First-principles data

CsCl-type LuRh; r2SCAN+rVV10; spectrally averaged (700–1350 nm) volume-normalised absorption of a small nanosphere in water 5.5 μm² per μm³; spectrally averaged (400–700 nm) volume-normalised absorption of a small nanosphere in water 27.3 μm² per μm³